DFT results

crystal; symmetry; system; method; remark; surface energy [J m-2]
Ga2 S1 Te1; Pnnm, orthorhombic; (010) facet; r²SCAN+rVV10; -; 0.13
Ag1 C1 Fe1 O6 Se1; R3, rhombohedral; (011̄8) facet; r²SCAN+U+rVV10; perhaps lowered by a distortion; 0.59
C1 Ca3 O5; Pnma, orthorhombic; (100) facet; r²SCAN; -; 0.71
CsCl-type MgRh; Pm3̄m, cubic; (100) facet; r²SCAN+rVV10; -; 2.14
(C3AsN3F8)3(C3AsN3IF7); P1; (1-10) surface; r²SCAN+rVV10; -; 0.14
Al1 Mg15 Se8 Te8; Cm, monoclinic; (111̄) facet; r²SCAN; -; 0.38
Al1 Mn1 Na1 O4; Pmmn, orthorhombic; (010) facet; r²SCAN; -; 0.62
O7 S1 Te2; Pmn2₁, orthorhombic; (120) facet; r²SCAN+rVV10; -; 0.47
Fe3 N1 Pt1; Pm3̄m, cubic; (310) facet; r²SCAN; -; 1.91
As7 Hg7 P6 W1; R3, rhombohedral; (011̄2) facet; r²SCAN+rVV10; may be polar; 0.40
alpha-VTeO₄; P2₁/c, monoclinic; (100) facet; r²SCAN+D4; -; 0.50
CuHgZnAlTe4; I-4; (102) surface; r²SCAN+rVV10; -; 0.45